First-principles data

ScHf<sub>3</sub>W<sub>2</sub>C<sub>6</sub> in P3m1, trigonal / r2SCAN / calculated band gap: 0.00 eV
SrMgCl<sub>4</sub> in I4<sub>1</sub>/a, tetragonal / r2SCAN / calculated density: 2.69 g/cm³ / formation energy ΔE<sub>cp</sub> relative to the most competing phases: 26 meV per atom / E<sub>coh</sub>: 3.91 eV/atom
AlTi<sub>4</sub>N<sub>4</sub> in I4/m, tetragonal / r2SCAN / V/N: 10.3 Å^3/atom
ScTi<sub>8</sub>N<sub>11</sub> in C2/m, monoclinic, interstitial He (He<sub>i</sub>) / r2SCAN / E<sub>b</sub> of one added He atom: -0.93 eV / volume change on inserting one He atom: 2.1 Å3 / M<sub>tot</sub>(host cell + one He atom) − M<sub>tot</sub>(host cell): 0.00 Bohr magnetons